Calculated properties

Task: estimate the r2SCAN result for RbSc2Cl7 (Cmmm) (-3% biaxial strain in the (001) plane).
Answer: calculated bandgap 2.81 eV

Task: estimate the HSE06 result for MgScTa (P3m1).
Answer: minimum optical phonon frequency ω_min at the Γ point (imaginary modes negative) 113.1 cm-1

Task: estimate the PBEsol+D3(BJ) result for AgZn2InO4 (I-42m) (remark: without LO-TO splitting).
Answer: highest Γ-point phonon frequency 564 cm-1

Q: What does PBEsol give for TiAg2In (Fm-3m)?
A: The minimum optical phonon frequency ω_min at the Γ point (imaginary modes negative) is 112.1 cm-1, the electron-phonon mass enhancement parameter λ is 0.315 and the mean free path of electrons at 300 K is 5.204 nm.

Q: What does HISS give for TiTa4 (R-3m) (-1.2% biaxial strain in the (0001) plane)?
A: The mean atomic volume is 17.6 Å^3/atom.

Task: estimate the PBEsol result for TiHfWC3 (Imm2) (remark: without LO-TO splitting).
Answer: highest Γ-point phonon frequency 686 cm-1

Q: What does HSEsol give for MgCdSe2 (P-4m2) (remark: doubtful: it includes the strain energy of another functional's geometry)?
A: The MgSe–CdSe mixing energy (F-43m endmembers as reference) is 0.659 meV/atom.

Q: What does HSE06 give for La2AlTe (P4/mmm)?
A: The calculated bandgap is 0.00 eV.

Task: estimate the PBEsol result for MgSnAsP (I212121).
Answer: harmonic average of the effective mass of holes over crystal directions 0.196 mₑ, polycrystalline shear modulus in the Voigt-Reuss-Hill approximation 23.53 GPa, Hill Young's modulus EH 61.82 GPa, Poisson's ratio from the Hill-averaged bulk and shear moduli 0.313 and polycrystalline longitudinal sound velocity 4.677 km s⁻¹

Task: estimate the MACE-MPA-0 (machine-learned potential) result for CsKAg2ZrS4 (P2).
Answer: mean atomic volume 29.8 Å^3/atom

Task: estimate the MS1 result for TaTiMo3 (I4mm).
Answer: E_form -0.14 eV/atom

Task: estimate the PET-MAD-S 1.6 (machine-learned potential) result for CsBeAs (C2/m).
Answer: polycrystalline shear modulus in the Voigt-Reuss-Hill approximation 12.57 GPa, Hill Young's modulus EH 32.24 GPa, Poisson's ratio from the Hill-averaged bulk and shear moduli 0.283, polycrystalline longitudinal sound velocity 3.185 km s⁻¹, transverse sound velocity vt of the polycrystalline aggregate 1.753 km s⁻¹ and elastic Debye temperature θD 188.6 K